Computed values

Q: What does r2SCAN ΔSCF give for a Zn atom (with a share of the trapped electrons; neighbours O at 1.91 and 1.96 Å; nearest metal Ga at 2.32 Å; 1.83 Å from the defect) at an O vacancy holding one H (charge -1; as H on metal; the missing O was bonded to 2 Ga and 1 Zn; nearest metals Ga at 1.4 Å, Zn at 1.8 Å, Ga at 2.2 Å, Ga at 3.1 Å and Ga at 3.2 Å) in amorphous gallium-zinc oxide (2:1 Ga:Zn) (remark: not checked against measurements; a learned potential made the glass; metals trap two of the electrons; without the cell's charged background, about 0.2 eV higher per unit of positive charge)?
A: The Zn 2p BE shift vs. mean Zn BE of the defect-free film is 0.32 eV.

Q: What does rev-vdW-DF2 give for Pd(111) with H at the transition state for inward diffusion (10.1 at./nm² of adsorbed H (6 per simulation cell), path linking the weakest-bound atom's most stable surface and subsurface (to 2.15 Å depth) sites, others as surface spectators)?
A: The lower of the two H vibrational frequencies perpendicular to the path (host atoms fixed) is 1425 1/cm and the larger of the two hydrogen normal-mode frequencies transverse to the reaction path with the host immobilized is 1436 1/cm.

Task: estimate the BEEF-vdW on rev-vdW-DF2 geometries result for an ordered monolayer of the sulfonic acid C6H6O3S (R-SO3H → RSO3* + H*, R = phenyl, H* on a surface anion) on bare tetragonal SrTiO3(001), SrO-ended (molecular coverage 4.95 nm⁻², 3 per periodic cell) (remark: not checked against measurements; includes a rearrangement of the surface).
Answer: energy change per molecule on reaction of the gas with the uncoated surface (negative if energy is released) -2.24 eV

Task: estimate the DFT-r2SCAN result for Y on Hf's site next to interstitial H in HfO2 (Pca21) (charge -2, C1 symmetry, local vibrational mode: the 2nd highest of 3).
Answer: H→D isotope shift of the defect's harmonic vibrational frequency -336.8 1/cm and ν(H)/ν(D) (harmonic, H → D at the defect) 1.373